Simulation summary

Within HSE06 hybrid DFT, the Ca_Ga–Ti_Ga complex in β-gallia (charge +1, spin 1/2, on the Ga site with 6 O at a mean 2.00 Å and the Ga site with 6 O at a mean 2.00 Å, about C1 symmetry, nucleus: Ga with 4 O at 1.80 to 1.91 Å, 1.91 Å from the atom with the most spin) is found to have a ⁶⁹Ga quadrupolar coupling constant CQ of 36.9 MHz, a quadrupole asymmetry parameter of 0.29, a ∫(ρ↑ − ρ↓) dV over the atom's Voronoi cell of -0.005 electrons, a site-projected net spin of s character (PAW sphere) of -0.004 electrons, an atomic p spin population ρp (PAW sphere) of -0.009 electrons and a d-orbital spin population in the atom's PAW sphere of 0.005 electrons.
adsorbed WF6 on β-Si3N4(0001) terminated with 6.0 Cl plus 6.0 NH per nm² (coverage 0.67 × 10¹⁴ cm⁻², molecular state) was studied in RPBE-D3//r²SCAN+rVV10 (remark: not checked against measurements; at best metastable, as a reacted form is lower in r2SCAN+rVV10), where its adsorption energy (negative if bound) equals -0.23 eV.
The Rh_Ga defect in GaP (gallium(III) phosphide) (total magnetization (μB): 0 for q = +2, 1 for q = +1) was studied in HISS (remark: this method missed its lab check), where its double donor level (+2/+1) above Ev equals 0.07 eV and its double donor level (+2/+1) below Ec equals 2.48 eV.
An In atom (bonded to 6 O; 2.59 Å from the defect) at an O vacancy (charge +2; the missing O was bonded to 3 In; nearest metals In at 2.3 Å, In at 2.3 Å, In at 2.6 Å, In at 3.0 Å and In at 3.5 Å) in amorphous-phase In2O3 was studied in LAK on r²SCAN geometries (remark: such values missed their lab check, which had only other elements; a learned potential made the glass; includes a lasting rearrangement of the glass), where its ¹¹⁵In NMR quadrupolar coupling parameter C_Q equals 204 MHz.